Calculated properties

Calculations on Lu on Hf's site next to interstitial F in monoclinic HfO2 in P21/c (charge -2, atom: Lu with 7 O at 2.17 to 2.41 Å and 1 F at 2.44 Å, part of the defect) with PBEsol ΔSCF on r2SCAN geometries (remark: such values missed their lab check, which had only other elements) yield a core-level Lu 4d binding-energy shift (relative to Lu on Hf's site at charge -1) of 0.08 eV.